Compound; Functional; Remark; Result
Al-Si-B-O-N glass (cation ratio Al:Si:B = 53:39:8, N/(N+O) = 0.34); r2SCAN with HSE06's shift; a learned potential made the glass; "calculated Tauc gap 5.34 eV; refractive index at 633 nm 1.758"
germanium-antimony-tellurium glass (30 at.% Ge, 40 at.% Sb and 30 at.% Te); r2SCAN+rVV10; a learned potential made the glass; "density 5.830 g/cm³; Young's modulus 33.3 GPa; mean coordination 3.09; mean bond length 2.749 Å; formation energy 0.0975 eV/atom"
Si-Al-Ca-O-N glass (cation ratio Si:Al:Ca = 62:22:16, N/(N+O) = 0.34); r2SCAN with HSE06's shift; a learned potential made the glass; "calculated Tauc gap 5.36 eV; refractive index at 633 nm 1.736"
amorphous In50Sn43Ga7 oxide; r2SCAN; a learned potential made the glass; static dielectric constant 14.3
B0.5Si0.31P0.19Ox glass; r2SCAN+rVV10; a learned potential made the glass; "density 2.117 g/cm³; Young's modulus 39.4 GPa; mean coordination of the cations 3.58; mean bond length 1.496 Å; formation energy -2.60 eV/atom"
amorphous Fe58B34Si8; r2SCAN; a learned potential made the glass; "density 6.713 g/cm³; mean coordination 11.5; mean bond length 2.369 Å; formation energy -0.0440 eV/atom"
Zr-Al-Y-O-N glass (cation ratio Zr:Al:Y = 57:27:16, N/(N+O) = 0.1); r2SCAN with HSE06's shift; a learned potential made the glass; "calculated Tauc gap 4.05 eV; refractive index at 633 nm 2.127"
Ga–As–Se glass (27 at.% Ga, 34 at.% As and 39 at.% Se); r2SCAN; a learned potential made the glass; static dielectric constant 12.9
amorphous Hf53Si27Al20 oxide; r2SCAN with HSE06's shift; a learned potential made the glass; "calculated Tauc gap 5.81 eV; refractive index at 633 nm 1.852"
Ge–Sb–Te–Se glass (25 at.% Ge, 17 at.% Sb, 14 at.% Te and 44 at.% Se); r2SCAN+rVV10; a learned potential made the glass; "density 4.979 g/cm³; Young's modulus 20.7 GPa; mean coordination 2.69; mean bond length 2.562 Å; formation energy -0.123 eV/atom"
Si-La-O-N glass (cation ratio Si:La = 95:5, N/(N+O) = 0.2); HSE06; a learned potential made the glass; calculated gap with tail states 4.66 eV
As–Se glass (9 at.% As and 91 at.% Se); r2SCAN with HSE06's shift; a learned potential made the glass; refractive index at 1550 nm 2.638